{"formula": "low-density a-InGaZnO4 (ρ = 4.75 g/cm³)", "case": "O atom (neighbours Ga at 1.87 Å (which has 5 O), Ga at 1.87 Å (4 O), Ga at 1.96 Å (5 O)), defect-free, melt-quenched sample 7, broadened by 1 eV, energy scale aligned to the experimental peak of ZnO", "xc": "r2SCAN with a full core hole", "remark": "such values missed their lab check; a learned potential made the glass", "onset of the O K-edge absorption (where the cross-section reaches 0.25 Mb) [eV]": 533.25, "centroid of the O K-edge absorption (over 528 to 548 eV) [eV]": 538.76, "peak energy of the O K-edge absorption (1st of 2 peaks) [eV]": 535.0, "peak energy of the O K-edge absorption (2nd of 2 peaks) [eV]": 537.5}
{"formula": "amorphous ternary oxide containing gallium and zinc in a mole ratio of 5 to 1", "case": "O atom (neighbours Ga at 1.81 Å (which has 4 O), Ga at 1.92 Å (5 O), Zn at 2.02 Å (4 O)), defect-free, melt-quenched sample 5, broadened by 1 eV, energy scale aligned to the experimental peak of ZnO", "xc": "r2SCAN with half a core hole", "remark": "such values missed their lab check; a learned potential made the glass", "onset of the O K-edge absorption (where the cross-section reaches 0.25 Mb) [eV]": 532.16, "centroid of the O K-edge absorption (over 528 to 548 eV) [eV]": 539.28, "peak energy of the O K-edge absorption (1st of 2 peaks) [eV]": 534.7, "peak energy of the O K-edge absorption (2nd of 2 peaks) [eV]": 540.2}